Calculated properties

| Compound | Symmetry | System | Method | Remark | Result |
|---|---|---|---|---|---|
| YbBr2 | P-3m1, no. 164 | - | r2SCAN+D3(BJ) | - | average electron effective mass 0.62 m₀ |
| K4CuAgSbBi | Cm, no. 8 | +1.5% [001] uniaxial strain, lateral dimensions fixed | EV93 | - | calculated direct band gap 1.446 eV |
| Sb3Te3O | P63/m | - | SG4 | - | mean atomic volume 29.1 Å3/atom |
| VCu3 | Pm-3m, no. 221 | lattice fixed to that of VIr3 | PBEsol+DMFT | - | maximum long-time d-shell magnetic moment in the paramagnetic phase 3.153 Bohr magnetons; maximum short-time (τ = 0) d-shell moment 3.371 Bohr magnetons |
| MgV2O4 | I41/amd | - | N12 | - | magnetic moment 0.00 μ_B/atom |
| V7Fe | I4/mmm, no. 139 | - | MACE-MPA-0 (machine-learned potential) | - | mean atomic volume 12.9 Å3/atom |
| LuScCu2O2Se2 | P4mm, no. 99 | at p = 20 GPa | LC-ωPBE | - | calculated E_gap 7.37 eV |
| WTa3Se8 | P-6m2, no. 187 | - | r2SCAN+D3(BJ) | - | average DOS within approximately ±0.4 eV of the Fermi level 0.496 states/eV per atom |
| LaCoPtSi2 | P4/nmm, no. 129 | ISPIN = 1 | HSE06 | doubtful: it includes the strain energy of another functional's geometry | total energy with respect to the ferromagnetically initialised solution 211.0 meV per Co atom |
| GeSnO3 | Pm-3m, no. 221 | - | HSE06 | - | volumetric mass density 6.194 g/cm^3; average distance from each atom to its closest neighbor 2.168 Å; a 4.003 Å; average nearest-neighbor distance at the 6-coordinate Sn site 2.002 Å |
| Ag5Au2 | C2/m, no. 12 | - | r2SCAN | - | calculated E_gap 0.00 eV |
| YBiO2Te | P21/m | - | PBEsol | - | strong-absorption onset (α = 10 μm⁻¹) 2.456 eV; optical reflectance for 589 nm light 34.64 %; refractive index n (λ = 589 nm) 3.851; extinction coefficient κ (λ = 589 nm) 0.191; refractive index n (λ = 193 nm) 1.457; extinction coefficient κ (λ = 193 nm) 1.983 |